First-principles data

barium zirconium oxide (BaZrO3) in I4/mcm, applied [100]–[001] shear of +2.25% by GGA-PBEsol → E_onset (α = 10 μm⁻¹) 4.066 eV, reflectance R at λ = 589 nm 16.06 %, refractive index n (λ = 589 nm) 2.338, optical extinction coefficient at a wavelength of 589 nm 0.000, refractive index n (λ = 193 nm) 2.243, optical extinction coefficient at a wavelength of 193 nm 1.735
ordered Hf0.5Zr0.5MoO5 in P-1 by DD-RSH-CAM → calculated energy gap 5.20 eV